The reaction N-H* + Hf(NEtMe)4 → N-Hf(NEtMe)3* + HNEtMe (Hf(NEtMe)4 = tetrakis(ethylmethylamido)hafnium) at a full inhibitor layer of acetylacetone (enol) (bound by Hacac + NH2* → C5H7O2* + NH3; 3.4 per nm²), less one molecule per cell, on a-Si3N4 with 4.3 NH2/nm² and 4.3 NH/nm² (1.16 nm² supercell, gas pressure 10 Pa) was studied in transition-state theory on r2SCAN+rVV10 (remark: not checked against measurements; from a constrained structure, not a true saddle; its edge-sharing tetrahedra may be unusually reactive; one patch of a glass that a learned potential made; the slab has a lower form; with estimated vibrations), where its log10 of the reactive sticking coefficient at 250 °C equals -24.1.
An O atom (bonded to 3 In and 1 Ga; 3.37 Å from the defect) at interstitial H (charge -1; as H on metal; nearest metals In at 1.7 Å, Zn at 2.5 Å, Ga at 2.7 Å, Ga at 2.7 Å and Ga at 3.6 Å) in a-InGaZnO4 model prepared by cooling at 3 K/ps was studied in r2SCAN meta-GGA (remark: such values missed their lab check; a learned potential made the glass; usually not the lowest form at this charge; includes a lasting rearrangement of the glass), where its electric quadrupole coupling constant C_Q of the O-17 nucleus equals 2.90 MHz and its quadrupole asymmetry parameter η equals 0.75.
Within r2SCAN on r2SCAN+rVV10 geometries, a Cl atom (bonded to 3 Mo of the surface) of the adsorbed product of the step SiCl4 → SiCl3* + Cl* on clean Mo(110) (adsorption density 0.89 nm⁻²) (remark: the product may have lower forms) is found to have a ground-state partial charge on Cl from Bader analysis of -0.64 e, a QTAIM charge of Cl in the presence of the core hole, including the hole's charge of -0.11 e and a ΔN_Bader of the adsorbate (core-hole state minus ground state, overestimates charge transfer) of 0.53.
a regular Si-O bond near the interface of SiO2 on GaN(1-100) (1.3 Å into the amorphous SiO2 from interface 1, total charge 0, reaction: Si-O + H2 → Si-H + H-O) was studied in r2SCAN+rVV10 + transition-state theory with a kT/h prefactor (remark: one path at one site in one model; not checked against measurements), where its log10(kf/s⁻¹) with zero-point energy correction at 125 °C equals -24.6, its log10(kf/s⁻¹) with zero-point energy correction at 400 °C equals -9.0, its log10 of the ZPE-corrected reverse rate constant in s⁻¹ at 125 °C equals -2.5 and its log10 of the ZPE-corrected reverse rate constant in s⁻¹ at 400 °C equals 4.0.
A C atom (bonded to 3 H and N; one of 3 alike) of intact adsorbed NMe3 on clean Rh(111) (adsorption density 1.01 nm⁻²) was studied in RPBE ΔSCF on r2SCAN+rVV10 geometries (remark: not checked against measurements), where its core-level C 1s binding-energy shift (relative to C bonded to 3 H and N in gaseous NMe3, after adding the adsorbate-free surface's work function) equals -0.79 eV.
Interstitial Fe in 4H-SiC (P63mc) (net spin 1 μB at charge -1 and 0 μB at charge -2) was studied in DD-r2SCAN (remark: such values missed their lab check), where its vertical luminescence energy for conduction-band electron capture, initial defect charge -1 equals 0.08 eV, its vertical electron photoionization energy of the defect in charge state -2 equals 0.76 eV, its vertical optical emission energy, defect to valence band, charge -2 before capture equals 2.74 eV and its Franck-Condon photoionization energy for hole release from charge -1 equals 3.42 eV.
one CO2 molecule on a defect-free, unsupported hexagonal SiO2 bilayer membrane was studied in HSE06-D3(BJ) on r2SCAN+rVV10 geometries (remark: r2SCAN+rVV10 missed its lab check on the few such cases measured; partly strain, at r2SCAN+rVV10's lattice constant), where its energy of the penetration transition state with respect to the free gas equals 0.81 eV, its diffusion barrier through the sheet, starting from the physisorption site equals 0.98 eV and its height of the highest peak of the crossing energy profile above the well within the opening equals 0.57 eV.
Ru2Si (Pnma) (0.2 at.% excess Si) was studied in r2SCAN + dilute-defect thermodynamics (remark: this method missed its lab check on diffusion in compounds), where its effective activation energy for diffusion via Ru vacancies along the b axis at 300 °C (formation + migration) equals 2.64 eV, its effective activation energy for diffusion via Si vacancies along the b axis at 300 °C (formation + migration) equals 5.00 eV and its effective Arrhenius activation energy at 300 °C for interstitial diffusion of Ru along [010], defect formation included equals 4.92 eV.
The reaction SiH2Cl* + H* → SiH2* + HCl(g) (elimination from an adsorbed fragment; the group's Cl leaves with the other site's H, and its Si atom bonds to that site) at neighbouring atoms of two dimers in one row (Si-SiH2Cl and Si-H) on otherwise H-covered Si(001)-2×1 (2.36 nm² cell) was studied in r2SCAN+rVV10, where its d_Si-Si (new bond, final state) equals 2.41 angstrom.
an isolated pair of neutral Co and Mo atoms (lowest electronic state found, head-on collision, by centre-of-mass energy) was studied in scalar-relativistic PBE0 (remark: not checked against measurements), where its turning-point distance for a collision energy of 1 eV equals 1.806 angstrom, its turning-point distance for a collision energy of 3 eV equals 1.625 angstrom, its turning-point distance for a collision energy of 10 eV equals 1.420 angstrom, its turning-point distance for a collision energy of 30 eV equals 1.227 angstrom, its turning-point distance for a collision energy of 100 eV equals 1.002 angstrom and its turning-point distance for a collision energy of 300 eV equals 0.798 angstrom.
A strontium dopant on a hafnium site in monoclinic HfO2 (M_tot = 2 μ_B at q = +2, M_tot = 1 μ_B at q = +1, metastable state at q = +1) was studied in DD-r2SCAN (remark: such values missed their lab check), where its energy of the effective phonon mode at charge +2, 1D configuration coordinate for the +2/+1 transition equals 31 meV, its Franck–Condon shift dFC in charge state +1, from the geometry of charge state +2 equals 1.49 eV, its Huang–Rhys factor in charge state +1, starting from the geometry of charge state +2 equals 40, its energy of the effective phonon mode at charge +1, 1D configuration coordinate for the +2/+1 transition equals 33 meV and its PL band width W(0 K) for electron capture by the +2 state equals 0.60 eV.
A surface Ru atom (bonded to 9 Ru, and to W of the adsorbate; level with the adsorbate-free surface's top heavy atom) beside the adsorbed product of the step WF6 → WF5* + F* on clean Ru(0001) (adsorption density 0.99 nm⁻²) was studied in r2SCAN+rVV10 (remark: the product may have lower forms), where its minimum Ru–Ru bond length equals 2.60 angstrom, its maximum Ru–Ru bond length equals 2.80 angstrom and its bond length between surface Ru and adsorbate W equals 2.30 angstrom.
CaTiO3 in the perovskite structure with 6 Y and 6 Al substituting for Ca and Ti, respectively, per 8 f.u. (one quasi-random structure, cell and atomic positions fully optimized) was studied in r2SCAN+rVV10 (remark: not checked against measurements; the perovskite cell's tilts and polarity may come from its cation order), where its E_form from 0.25 perovskite-type CaTiO3 and 0.75 perovskite-type YAlO3 equals 59.5 meV per formula unit.
Within rev-vdW-DF2//r2SCAN+rVV10, the reaction H(g) + H* → H2(g) (abstraction by a radical) at a surface Ge atom next to Si on (2×1) phase of H-covered Si(001) (surface supercell of 2.36 nm²) (remark: not checked against measurements) is found to have an overall reaction energy, from separated reactants to separated products of -1.61 eV, a ΔE_rxn from the separated reactants to the adsorbed products, prior to desorption of -1.65 eV and a product desorption energy of 0.04 eV.
Within r2SCAN+rVV10, Bi_2 cluster on the clean AlN(10-10) surface (energetically preferred flat adsorption geometry) is found to have a shortest Bi-Bi internuclear distance in the cluster of 3.08 angstrom, a shortest distance to a surface N atom of 2.31 angstrom, a Σq_Bader over the cluster atoms of -0.20 e, a Hirshfeld net spin population N↑ − N↓ of the cluster of 0.0 μ_B and an adhesion energy relative to the free cluster frozen in its supported geometry (positive = bound) of 3.57 eV.
Within HSE06 on r2SCAN geometries, an O atom (bonded to 2 In and 1 Ga; 3.33 Å from the defect) at an O vacancy (charge 0; the missing O was bonded to 2 In and 2 Ga; nearest metals Ga at 1.5 Å, Ga at 1.9 Å, In at 2.4 Å, In at 2.5 Å and Zn at 3.5 Å) in amorphous indium gallium zinc oxide with an atomic ratio of In:Ga:Zn = 4:2:3 (remark: such values missed their lab check; a learned potential made the glass; it may ionize in a larger cell) is found to have an electric quadrupole coupling constant C_Q of the O-17 nucleus of 5.47 MHz.
H_O (one H on an O site) in amorphous In-Ga-Zn oxide with In:Ga:Zn = 2:3:1 (q = +1, H–Ga = 1.67 Å, H–In = 1.82 Å, nearest O at 2.62 Å from H) was studied in r2SCAN meta-GGA (remark: a learned potential made the glass; this method's wavenumbers just missed their lab check), where its wavenumber of the stiffest harmonic H mode equals 1856 cm-1 and its net atomic charge of H from Bader analysis equals -0.45 e.
Within ωB97M-V//ωB97X-D3(BJ), the gas-phase protolysis SiH2I2 + HCl → SiHClI2 + H2 (remark: this method missed its lab check on activation energies) is found to have an enthalpy barrier at 298 K with respect to the free reactants on the singlet potential energy surface of 157.6 kJ/mol.
An O atom (neighbours Ga at 1.87 Å (which has 4 O), Zn at 2.07 Å (4 O), Zn at 2.07 Å (4 O), In at 2.24 Å (5 O)) in amorphous indium gallium zinc oxide with an atomic ratio of In:Ga:Zn = 1:3:6 (pristine structure from quench run 3) was studied in LAK ΔSCF on r2SCAN geometries (remark: not checked against measurements; a learned potential made the glass), where its ΔBE(O 1s) relative to the O mean in the defect-free film equals 0.08 eV.
Within r2SCAN on r2SCAN+rVV10 geometries, an unsupported 6-cation-layer ZrO2 (001) slab cleaved from the monoclinic P21/c phase (27 Å² surface cell, 3 H2O added to each of the top and bottom faces) (remark: not checked against measurements) is found to have an energy with respect to the bulk monoclinic (P21/c) phase and isolated H2O at 0 K of -131.1 meV per cation.
the gas-phase dissociative electron attachment e⁻ + TiH2F2 → TiHF2⁻ + H was studied in PBE0-D3(BJ)//ωB97X-D3(BJ) (remark: not checked against measurements), where its thermodynamic energy threshold E_thr at 0 K equals 1.12 eV.
An O atom (bonded to 1 In, 1 Ga and 2 Zn at 1.98 to 2.21 Å) in amorphous In-Ga-Zn oxide (In:Ga:Zn = 2:1:2) (defect-free, quenched sample 3) was studied in r2SCAN meta-GGA (remark: such values missed their lab check; a learned potential made the glass), where its electric quadrupole coupling constant C_Q of the O-17 nucleus equals 1.63 MHz and its quadrupole asymmetry parameter η equals 0.22.
a short-circuited metal-ferroelectric-metal capacitor of P4mm PbTiO3(001) with VO2-terminated SrVO3(001) as the metal (17 cation planes thick, ending in PbO, cubic perovskite SrVO3 strained to fit the film, abrupt single-domain model, planes counted from the interface that the polarization points away from) was studied in r2SCAN+rVV10 (remark: not checked against measurements), where its DOS at the Fermi level in cation layer 1 equals 0.013 per eV per cation, its DOS at the Fermi level in cation layer 2 equals 0.012 per eV per cation, its DOS at the Fermi level in cation layer 3 equals 0.00049 per eV per cation, its DOS at the Fermi level in cation layer 4 equals 0.00031 per eV per cation, its DOS at the Fermi level in cation layer 5 equals 2.2e-05 per eV per cation and its DOS at the Fermi level in cation layer 6 equals 1.1e-05 per eV per cation.
F⁻ production by DEA to gas-phase TiHF3 with TiHF2 as the neutral fragment was studied in PBE0-D3(BJ)//ωB97X-D3(BJ) (remark: not checked against measurements), where its thermodynamic energy threshold E_thr at 0 K equals 2.60 eV.
the reaction CHCHCHC* → CHCHC* + CH* on Co/Si-terminated CoSi(100) was studied in rev-vdW-DF2, where its r‡(C–C), breaking bond equals 2.04 angstrom, its magnitude of the TS imaginary frequency with the slab atoms held fixed equals 449 cm-1, its net Bader charge of the adsorbate at the transition state equals -2.72 e and its zero-point energy correction to the forward activation energy equals -0.09 eV.
Within ωB97M-V//ωB97X-D3(BJ), the reaction SiHFBr⁺(g) → SiHF⁺(g) + Br(g) (remark: not checked against measurements) is found to have a reaction energy for dissociation at 0 K of 4.11 eV.
Within PBE0-D3(BJ), gaseous Pt(CO)3 is found to have a permanent dipole moment of 0.00 D, an orbital energy of the HOMO of -7.80 eV, a computed ε_LUMO − ε_HOMO of 4.86 eV, a ZPE of 61.3 kJ/mol, a standard absolute molar entropy, 298 K of 369 J/(mol K) and a strongest infrared absorption peak, harmonic wavenumber of 2130 cm-1.
Within scalar-relativistic r2SCAN, an isolated neutral Re–Pb atom pair (μ < 0 if Pb is δ−, lowest-energy electronic solution found) is found to have a net electric dipole at a pair distance of 1 Å of -1.84 D, a net electric dipole at a pair distance of 1.1 Å of -2.38 D, a net electric dipole at a pair distance of 1.2 Å of -2.36 D, a net electric dipole at a pair distance of 1.3 Å of -1.89 D, a net electric dipole at a pair distance of 1.4 Å of -0.29 D and a net electric dipole at a pair distance of 1.5 Å of 0.23 D.
Within ωB97M-V//ωB97X-D3(BJ), the gas-phase dissociative ionization e⁻ + SnCl2(NHMe2) → SnCl(NHMe2) + Cl⁺ + 2 e⁻ (remark: not checked against measurements) is found to have a thermodynamic energy threshold E_thr at 0 K of 17.18 eV.
Within a mean-field microkinetic model on r2SCAN+rVV10//rev-vdW-DF2 (worse than guessing on published processes), the three-step Ru3(CO)12/Al(N(CH3)2)3/H2 thermal ALD process for RuAl on Al-terminated RuAl(100) (doses: 10 Pa for 2 s then 100 Pa for 10 s then 100 Pa for 10 s, with 5 s purges) (remark: this model missed its lab check; growth from the precursor alone may be false; the model has no sink for the precursor's carbon, so any that stays limits growth; no growth of RuAl, with solid C favoured; that may be false, as this functional puts deposition too far uphill; the co-reactant alone keeps depositing its own metal) is found to have a net Al loading per cycle at T = 300 °C of 0.00 atoms/nm² and a net Ru loading per cycle at T = 300 °C of 0.00 atoms/nm².
Si-substituted Pca2₁ ZrO2, 6.25% of cation sites (uniform switching with polar-spacer interchange, (001) film, ε_biax = -3%, one quasirandom Zr30Si2O64 cell) was studied in r2SCAN+rVV10 (remark: not checked against measurements), where its energy barrier to polarisation reversal, ΔEb equals 47.5 meV per formula unit, its E_reversed − E_initial (dopants fixed in place) equals 0.0 meV per formula unit and its ½ΔP on switching, c-axis component equals 56.7 μC/cm².
Within r2SCAN-D4//ωB97X-D3(BJ), the gas-phase dissociative ionization e⁻ + SiCl2(NMe3) → SiCl(NMe3)⁺ + Cl + 2 e⁻ (remark: not checked against measurements) is found to have a thermodynamic energy threshold E_thr at 0 K of 10.36 eV.